Simulation summary

A neutral Cu interstitial in Mg2CdZn5O8 (R3m) (48-atom cell, from the pure elements) was studied in PBEsol, where its defect formation enthalpy ΔH$_f$ equals 2.05 eV.